| Formula | Case | Theory | Remark | Result |
|---|---|---|---|---|
| exchange reaction RhCl3(g) + Si2H6(g) → RhHCl2(g) + SiH3SiH2Cl(g) | - | ωB97M-V//ωB97X-D3(BJ) | not checked against measurements; a ground state's spin is unsure | 298 K activation enthalpy for the triplet channel measured from the separated-reactant asymptote -55.2 kJ/mol |
| gas-phase reaction BH2Br → BH + HBr | - | CCSD(T)//PBE0-D3(BJ) | not checked against measurements; the saddle lies below the separated products | ΔH‡_298K for a single step 408.0 kJ/mol |
| gas-phase reaction between SiH(CH3)3 and OH yielding SiH(CH2)(CH3)2 and H2O by abstraction | - | CCSD(T)//ωB97X-D3(BJ) | the same calculation in ωB97M-V missed its lab check on activation energies | ΔH‡(298 K) relative to separated reactants on the doublet surface 6.2 kJ/mol |
| the gas-phase reaction Si(CH3)3(N(CH3)2) → SiH(CH3)3 + CH3NCH2 | - | r2SCAN-D4//PBE0-D3(BJ) | the same calculation in ωB97M-V missed its lab check on main-group barriers | activation enthalpy ΔH‡ at 298 K, one step 321.3 kJ/mol |
| gas-phase reaction between InCl3 and CH3 yielding InCl2 and CH3Cl by abstraction | - | ωB97M-V//ωB97X-D3(BJ) | this method missed its lab check on activation energies | ΔH‡(298 K) relative to separated reactants on the doublet surface 60.0 kJ/mol |
| gas-phase reaction Zr(NMe2)3(OMe) → ZrH(NMe2)3 + HCHO | - | PBE0-D3(BJ) | not checked against measurements; the saddle lies below the separated products | ΔH‡_298K for a single step 239.0 kJ/mol; ΔS‡ (298 K, 1 bar), one step -12 J/(mol K) |
| the gas-phase reaction Ru(chd)(CO)2 + Si(OH)(OSiH3)3 → RuH(OSi(OSiH3)3)(chd)(CO)2 | second reactant: a molecular model of a lone silanol; surface modeled: silica; chd: 1,3-cyclohexadiene | ωB97M-V//ωB97X-D3(BJ) | not checked against measurements; part of the path wasn't followed, so the barrier may be higher | activation enthalpy at 298 K relative to the separated reactants on the singlet surface 54.2 kJ/mol |
| the gas-phase reaction TiCp(OMe)3 + NH3 → Ti(NH2)(OMe)3 + CpH | - | CCSD(T)//PBE0-D3(BJ) | not checked against measurements; the barrier from the reactants' complex may be much higher | HTS − ΣH(separated reactants) at 298 K, one step 127.9 kJ/mol |
| exchange reaction MoO2Cl2(g) + SiH2I2(g) → MoO2ClI(g) + SiH2ClI(g) | - | CCSD(T)//ωB97X-D3(BJ) | not checked against measurements; its basis overbinds saddles with such heavy atoms, so the barrier is probably too low | activation enthalpy at 298 K relative to the separated reactants on the singlet surface 83.9 kJ/mol |
| the gas-phase abstraction Si2H6 + H → SiH3SiH2 + H2 | - | CCSD(T)//ωB97X-D3(BJ) | the same calculation in ωB97M-V missed its lab check on activation energies | ΔH‡(298 K) relative to separated reactants on the doublet surface 12.1 kJ/mol |
| gas-phase protolysis Ir(acac)(CO)2 + HN(CH3)2 → Ir(N(CH3)2)(CO)2 + Hacac | Hacac: acetylacetone (enol), acac: acetylacetonate | ωB97M-V//ωB97X-D3(BJ) | this method missed its lab check on activation energies; the saddle lies below the separated products; a lower saddle may exist | activation enthalpy at 298 K relative to the separated reactants on the singlet surface 94.1 kJ/mol |
| gas-phase reaction CH3CH2SH + Si(CH3)(OSiH3)3 → CH4 + Si(OSiH3)3(SCH2CH3) | second reactant: a molecular model of a methyl; surface modeled: a low-k organosilicate | ωB97M-V//ωB97X-D3(BJ) | not checked against measurements | activation enthalpy at 298 K relative to the separated reactants on the singlet surface 226.7 kJ/mol |